Computed values

hybrid DFT (HSE06) gives Ti₂FeN (P6₃/mmc) a magnetic moment of 0.28 μB per atom.
DFT-PBEsol predicts that V₂Cr₂Al₅ (Immm) ((001)-plane biaxial strain: -1%) has a magnetic moment of 0.19 μB per atom.
hybrid DFT (HSE06) predicts that langasite-type Sr₃Fe₃Si₂SbO₁₄ (120° spin configuration) has a magnetic moment of 0.00 μB per atom.
DFT-PBEsol gives FeCoNi₂ (I4/mmm) ((001)-plane biaxial strain: +2.4%) a magnetic moment of 1.44 μB per atom.
DFT-PBEsol gives USn (P4/mmm) a magnetic moment of 1.10 μB per atom.
hybrid DFT (HSE06) gives Co₆AgAl₂ (Fmmm) (remark: doubtful: it relaxed to a cell whose proportions differ from the given one's by over 8%) a magnetic moment of 1.22 μB per atom.
DFT-PBEsol gives Sc₂MnZn (Cmmm) (120-degree spiral spin configuration) a magnetic moment of 0.00 μB per atom.
HISS predicts that SrLaFe₂O₅ (P4/mmm) has a magnetic moment of 1.00 μB per atom.
optB88-vdW+SOC gives BaMoSe₃ (P6₃/mmc) a magnetic moment of 0.27 μB per atom.
DFT-PBEsol gives Co7Pd2 (P-31m) a magnetic moment of 1.40 μB per atom.
WC gives SrCoPdO₆ (P3̄1m) (remark: doubtful: a missing or small moment may come from starting with too little spin, or none) a magnetic moment of 0.22 μB per atom.
AM05 gives Co₃Ni (R3̄m) ((0001)-plane biaxial strain: -3%) a magnetic moment of 1.31 μB per atom.
DFT (r2SCAN) gives PuCo₂ (Fd3̄m) (remark: doubtful: the run may have ended in a false, metastable or unconverged electronic or spin state) a magnetic moment of 2.24 μB per atom.
DFT (r2SCAN) gives SrNi₂O₆ (P3̄1m) a magnetic moment of 0.22 μB per atom.
DFT (r2SCAN) gives Li₂GaMnSe₄ (P2/m) (AFM, alternating (010) planes) a magnetic moment of 0.00 μB per atom.
In experiments on unstrained UGe2 (Cmmm), the saturation moment per atom is 0.467 μB (low temperature). hybrid DFT (HSE06) predicts that uranium digermanide (UGe₂) (Cmmm) ((100)-plane biaxial strain: +3%) has a magnetic moment of 0.63 μB per atom.